| Formula | Symmetry | System | Functional | Remark | Fermi velocity averaged over the Fermi surface [×10⁵ m/s] |
|---|---|---|---|---|---|
| orthorhombic Y11Ni4In9 | Cmmm | r²SCAN geometry, c < a < b setting | r2SCAN with spin–orbit coupling | - | 3.82 |
| hexagonal YZnGa | P63/mmc | cell and coordinates from the r²SCAN meta-GGA | HSE06 hybrid DFT | - | 6.94 |
| tetragonal LuNi2Si2 | I4/mmm | cell and coordinates from the r²SCAN meta-GGA | LAK | - | 5.23 |
| B2 MgAg | Pm-3m | r2SCAN structure | DFT (PBEsol) | - | 13.4 |
| SnNb3S6 | P63/mcm | r2SCAN structure | r2SCAN meta-GGA | - | 3.85 |
| hexagonal Zr2Ni12P7 | P-6 | cell and coordinates from the r²SCAN meta-GGA | r2SCAN with spin–orbit coupling | - | 1.95 |
| orthorhombic LaPt | Cmcm | DFT-r2SCAN optimised structure, a_0 < c_0 < b_0 | DFT (PBEsol) | - | 6.23 |
| C15 YIr2 | Fd-3m | r2SCAN structure | r2SCAN with spin–orbit coupling | - | 2.44 |
| hexagonal hafnium triiodide | P63/mcm | cell and coordinates from the r²SCAN meta-GGA | r2SCAN meta-GGA | without dispersion, so weakly bound layers or chains may lie too far apart | 6.96 |
| orthorhombic TaFeP | Pnma | DFT-r2SCAN optimised structure, b_0 < a_0 < c_0 | r2SCAN with spin–orbit coupling | - | 2.60 |
| tetragonal LuNi2Ge2 | I4/mmm | cell and coordinates from the r²SCAN meta-GGA | HSE06 hybrid DFT | - | 7.40 |
| hexagonal Ba5Al5Pb | P-6m2 | cell and coordinates from the r²SCAN meta-GGA | DFT (PBEsol) | - | 4.47 |